First-principles data

* Ba2SrY3Ag3In3 (Imm2): HSE D(E) averaged from about 0.4 eV below to about 0.4 eV above E_F 0.575 states/eV per atom
* PbSn2HgSe4 (P2/m): LDA D(E) averaged from about 0.4 eV below to about 0.4 eV above E_F 0.304 states/eV per atom
* Li7Mg5Ni4Ag2 (Cm), +1% biaxial strain in the (001) plane: HSE D(E) averaged from about 0.4 eV below to about 0.4 eV above E_F 0.318 states/eV per atom
* ZrTaGaC (P-3m1), 17% unlike-species pairs, P-3m1 ordering: r²SCAN D(E) averaged from about 0.4 eV below to about 0.4 eV above E_F 0.326 states/eV per atom
* TiSn3S7Te (P3m1), -1.2% axial strain in the [11-20] direction: rev-vdW-DF2 (remark: doubtful: the average over energy may be far from the value at the Fermi level itself, and can even change the other way) D(E) averaged from about 0.4 eV below to about 0.4 eV above E_F 0.344 states/eV per atom
* MoP (P63/mmc): BEEF-vdW D(E) averaged from about 0.4 eV below to about 0.4 eV above E_F 0.448 states/eV per atom
* TaCoSe5 (Cmcm), in the unit cell of TaCoTe5: r²SCAN (remark: doubtful: the cells may be in different spin or electronic states, so their differences needn't come from the stated change) D(E) averaged from about 0.4 eV below to about 0.4 eV above E_F 0.284 states/eV per atom
* ScHf2Fe9 (R-3m): GGA-PBEsol D(E) averaged from about 0.4 eV below to about 0.4 eV above E_F 1.054 states/eV per atom, spin polarization ratio near the Fermi energy -6.91 %, largest atomic spin magnetic moment 1.794 μB